First-principles data

We ran r2SCAN on Li substituting for Cu (next to 8 Cu and 4 Ni) in NiCu3 in P4/mmm (1 out of 24) and found that its substitution energy is 0.0 eV.